Simulation summary

* amorphous In-Ga mixed oxide with a molar In-to-Ga ratio of 1:2, O atom (bonded to 1 In and 2 Ga; 2.97 Å from the defect) at an O vacancy holding one H (charge -1; as H on metal; the missing O was bonded to 2 In and 1 Ga; nearest metals In at 1.6 Å, Ga at 1.8 Å, In at 2.5 Å, Ga at 3.1 Å and Ga at 3.3 Å): HSE06 on r2SCAN geometries (remark: such values missed their lab check; a learned potential made the glass; metals trap two of the electrons, and in HSE06 such forms are almost never as stable as charge +1) ¹⁷O C_Q 5.49 MHz
* amorphous In-Zn mixed oxide with a molar In-to-Zn ratio of 1:3, O atom (bonded to 4 Zn; 3.96 Å from the defect) at interstitial H (charge -1; as a hydroxyl; nearest metals Zn at 2.5 Å, In at 2.5 Å, Zn at 2.6 Å, In at 2.7 Å and Zn at 2.7 Å): r2SCAN (remark: such values missed their lab check; a learned potential made the glass; it may ionize in a larger cell; metals trap two of the electrons, and in HSE06 such forms are almost never as stable as charge +1) ¹⁷O C_Q -2.12 MHz, EFG asymmetry parameter η 0.57
* amorphous In-Zn oxide (In:Zn = 2:1), O atom (bonded to 3 In and 1 Zn; 2.79 Å from the defect) at an O vacancy with one H 2.7 Å away (charge -1; as H on metal; the missing O was bonded to 3 In and 1 Zn; the metals nearest to the vacant site are In at 1.5 Å, In at 2.1 Å, Zn at 2.2 Å, In at 2.4 Å and In at 3.7 Å): HSE06 on r2SCAN geometries (remark: such values missed their lab check; a learned potential made the glass; it may ionize in a larger cell; metals trap two of the electrons, and in HSE06 such forms are almost never as stable as charge +1) ¹⁷O C_Q -2.29 MHz
* amorphous Ga-Zn oxide (Ga:Zn = 2:1), O atom (bonded to 1 Ga and 2 Zn at 1.83 to 1.96 Å), defect-free, quenched sample 7: LAK on r2SCAN geometries (remark: such values missed their lab check; a learned potential made the glass) ¹⁷O C_Q 4.91 MHz
* amorphous Ga-Zn mixed oxide with a molar Ga-to-Zn ratio of 5:1, O atom (bonded to 2 Ga and 1 Zn; 3.72 Å from the defect) at an O vacancy holding two H (charge +2; as one H on metal and a hydroxyl; the missing O was bonded to 3 Ga; nearest metals Ga at 1.8 Å, Ga at 2.0 Å, Ga at 2.2 Å, Ga at 3.1 Å and Zn at 3.6 Å): LAK on r2SCAN geometries (remark: such values missed their lab check; a learned potential made the glass) ¹⁷O C_Q 5.44 MHz
* amorphous InGaZnO4, O atom (bonded to 1 In and 3 Zn; 2.86 Å from the defect) at an O vacancy holding one H (charge -1; as H on metal; the missing O was bonded to 1 Ga and 3 Zn; nearest metals Zn at 1.6 Å, Zn at 1.8 Å, Ga at 1.9 Å, Zn at 2.0 Å and In at 3.4 Å): LAK on r2SCAN geometries (remark: such values missed their lab check; a learned potential made the glass; metals trap two of the electrons, and in HSE06 such forms are almost never as stable as charge +1) ¹⁷O C_Q -1.83 MHz
* amorphous Ga-Zn oxide (Ga:Zn = 1:2), O atom (bonded to 1 Ga and 3 Zn at 1.93 to 2.07 Å), defect-free, quenched sample 7: LAK on r2SCAN geometries (remark: such values missed their lab check; a learned potential made the glass) ¹⁷O C_Q -1.39 MHz
* amorphous indium gallium zinc oxide with an atomic ratio of In:Ga:Zn = 1:1:4, O atom (bonded to 3 In; 3.98 Å from the defect) at interstitial H (charge -1; as H on metal; nearest metals Zn at 1.6 Å, Zn at 1.7 Å, In at 2.9 Å, In at 2.9 Å and Zn at 3.0 Å): r2SCAN (remark: such values missed their lab check; a learned potential made the glass; usually not the lowest form at this charge) ¹⁷O C_Q 3.96 MHz, EFG asymmetry parameter η 0.45
* amorphous In-Ga mixed oxide with a molar In-to-Ga ratio of 2:1, O atom (bonded to 2 In and 1 Ga; 1.77 Å from the defect) at interstitial H (charge -1; as a hydroxyl; nearest metals Ga at 2.3 Å, Ga at 2.4 Å, In at 2.6 Å, In at 2.8 Å and Ga at 3.0 Å): LAK on r2SCAN geometries (remark: such values missed their lab check; a learned potential made the glass; it may ionize in a larger cell; metals trap two of the electrons, and in HSE06 such forms are almost never as stable as charge +1; includes a lasting rearrangement of the glass; the sign means little, as η is near 1) ¹⁷O C_Q -4.67 MHz
* amorphous indium gallium zinc oxide with an atomic ratio of In:Ga:Zn = 1:2:1, O atom (bonded to 1 Ga and 2 Zn; 1.94 Å from the defect) at interstitial H (charge -1; as a hydroxyl; nearest metals Ga at 2.3 Å, Ga at 2.3 Å, Zn at 2.8 Å, Zn at 3.0 Å and In at 3.0 Å): r2SCAN (remark: such values missed their lab check; a learned potential made the glass; metals trap two of the electrons, and in HSE06 such forms are almost never as stable as charge +1; includes a lasting rearrangement of the glass) ¹⁷O C_Q 5.30 MHz, EFG asymmetry parameter η 0.37
* amorphous indium gallium zinc oxide with an atomic ratio of In:Ga:Zn = 1:1:2, O atom (bonded to 2 In, 1 Ga and 1 Zn; 3.38 Å from the defect) at an O vacancy (charge +2; the missing O was bonded to 2 In and 2 Zn; nearest metals Zn at 1.8 Å, In at 2.3 Å, In at 2.3 Å, Zn at 2.8 Å and Ga at 3.3 Å): LAK on r2SCAN geometries (remark: such values missed their lab check; a learned potential made the glass) ¹⁷O C_Q -2.13 MHz
* amorphous Ga-Zn mixed oxide with a molar Ga-to-Zn ratio of 1:1, O atom (bonded to 2 Ga and 2 Zn; 3.73 Å from the defect) at interstitial H (charge -1; as H on metal; nearest metals Zn at 1.7 Å, Ga at 1.8 Å, Zn at 2.6 Å, Ga at 2.7 Å and Zn at 2.7 Å): HSE06 on r2SCAN geometries (remark: such values missed their lab check; a learned potential made the glass; usually not the lowest form at this charge) ¹⁷O C_Q 2.44 MHz
* amorphous indium gallium zinc oxide with an atomic ratio of In:Ga:Zn = 5:1:6, O atom (neighbours Ga at 1.89 Å (which has 4 O), Zn at 2.01 Å (4 O), Zn at 2.15 Å (3 O), In at 2.21 Å (6 O); 2.66 Å from the defect) at interstitial H (charge -1; as H on metal; nearest metals Zn at 1.6 Å, Zn at 1.7 Å, In at 3.1 Å, In at 3.4 Å and Zn at 3.4 Å): HSE06 on r2SCAN geometries (remark: such values missed their lab check; a learned potential made the glass; usually not the lowest form at this charge; includes a lasting rearrangement of the glass; the sign means little, as η is near 1) ¹⁷O C_Q 3.03 MHz, EFG asymmetry parameter η 0.91
* amorphous indium gallium zinc oxide with an atomic ratio of In:Ga:Zn = 2:3:1, O atom (bonded to 2 In and 1 Ga at 1.84 to 2.17 Å), defect-free, melt-quenched sample 8: r2SCAN with semicore states (remark: such values missed their lab check; a learned potential made the glass) ¹⁷O C_Q 6.39 MHz
* amorphous In-Ga mixed oxide with a molar In-to-Ga ratio of 1:5, O atom (bonded to 3 Ga; 3.71 Å from the defect) at interstitial H (charge +1; as a hydroxyl; nearest metals Ga at 2.3 Å, Ga at 2.6 Å, Ga at 2.8 Å, Ga at 2.8 Å and Ga at 2.8 Å): LAK on r2SCAN geometries (remark: such values missed their lab check; a learned potential made the glass) ¹⁷O C_Q 4.56 MHz
* amorphous Ga2O3, O atom (bonded to 3 Ga; 2.92 Å from the defect) at an O vacancy (charge +2; the missing O was bonded to 3 Ga; nearest metals Ga at 1.4 Å, Ga at 2.0 Å, Ga at 2.3 Å, Ga at 2.7 Å and Ga at 3.3 Å): r2SCAN (remark: such values missed their lab check; a learned potential made the glass) ¹⁷O C_Q 5.21 MHz, EFG asymmetry parameter η 0.25
* In2O3 in the amorphous phase, O atom (bonded to 4 In; 3.41 Å from the defect) at an O vacancy (charge +2; the missing O was bonded to 4 In; nearest metals In at 2.3 Å, In at 2.5 Å, In at 2.5 Å, In at 2.7 Å and In at 3.7 Å): HSE06 on r2SCAN geometries (remark: such values missed their lab check; a learned potential made the glass) ¹⁷O C_Q 1.96 MHz
* amorphous indium gallium zinc oxide with an atomic ratio of In:Ga:Zn = 5:1:3, O atom (bonded to 2 In and 2 Zn at 1.92 to 2.18 Å), defect-free, melt-quenched sample 5: r2SCAN with semicore states (remark: such values missed their lab check; a learned potential made the glass) ¹⁷O C_Q -1.05 MHz
* amorphous indium gallium zinc oxide with an atomic ratio of In:Ga:Zn = 3:1:1, O atom (bonded to 2 In and 1 Ga; 3.92 Å from the defect) at interstitial H (charge -1; as a hydroxyl; nearest metals Zn at 2.3 Å, In at 2.4 Å, In at 2.5 Å, In at 3.0 Å and In at 3.2 Å): LAK on r2SCAN geometries (remark: such values missed their lab check; a learned potential made the glass; it may ionize in a larger cell; metals trap two of the electrons, and in HSE06 such forms are almost never as stable as charge +1) ¹⁷O C_Q 4.56 MHz
* amorphous In-Ga oxide (In:Ga = 3:1), O atom (bonded to 3 In and 1 Ga at 2.04 to 2.22 Å), defect-free, quenched sample 5: LAK on r2SCAN geometries (remark: such values missed their lab check; a learned potential made the glass) ¹⁷O C_Q 2.60 MHz
* amorphous In-Ga mixed oxide with a molar In-to-Ga ratio of 1:1, O atom (of a hydroxyl; neighbours In at 2.14 Å (which has 5 O), In at 2.19 Å (5 O), In at 2.34 Å (5 O); H at 1.020 Å; 1.02 Å from the defect) at interstitial H (charge -1; as a hydroxyl; nearest metals Ga at 2.5 Å, In at 2.5 Å, In at 2.7 Å, In at 2.7 Å and In at 2.8 Å): r2SCAN (remark: such values missed their lab check; a learned potential made the glass; it may ionize in a larger cell; metals trap two of the electrons, and in HSE06 such forms are almost never as stable as charge +1; includes a lasting rearrangement of the glass; the sign means little, as η is near 1) ¹⁷O C_Q -3.15 MHz, EFG asymmetry parameter η 0.94
* amorphous In-Zn mixed oxide with a molar In-to-Zn ratio of 1:2, O atom (bonded to 3 In and 1 Zn at 2.06 to 2.20 Å), defect-free, melt-quenched sample 7: r2SCAN with semicore states (remark: such values missed their lab check; a learned potential made the glass) ¹⁷O C_Q -0.91 MHz
* amorphous indium gallium zinc oxide with an atomic ratio of In:Ga:Zn = 1:3:2, O atom (bonded to 1 In, 1 Ga and 2 Zn; 2.87 Å from the defect) at interstitial H (charge +1; as a hydroxyl; nearest metals Ga at 2.4 Å, Zn at 2.6 Å, In at 3.0 Å, Ga at 3.1 Å and Zn at 3.3 Å): HSE06 on r2SCAN geometries (remark: such values missed their lab check; a learned potential made the glass) ¹⁷O C_Q 1.80 MHz
* amorphous indium gallium zinc oxide with an atomic ratio of In:Ga:Zn = 2:1:2, O atom (bonded to 2 In and 2 Ga at 1.84 to 2.23 Å), defect-free, melt-quenched sample 6: LAK on r2SCAN geometries (remark: such values missed their lab check; a learned potential made the glass) ¹⁷O C_Q 2.14 MHz